cubic Cd<sub>3</sub>Tm (Pm-3m)
functional: DFT (PBEsol)
magnetic moment: 0.31 μB per atom

hexagonal Gd2O3 (P-3m1)
functional: PBEsol+SOC
magnetic moment: 2.78 μB per atom

tetragonal Ni<sub>3</sub>Mo (P4/mmm)
functional: DFT (PBEsol)
remark: doubtful
magnetic moment: 0.11 μB per atom

tetragonal Ni<sub>2</sub>Co<sub>2</sub>Fe (P4/m), 1/1 superlattice
functional: DFT (PBEsol)
magnetic moment: 1.41 μB per atom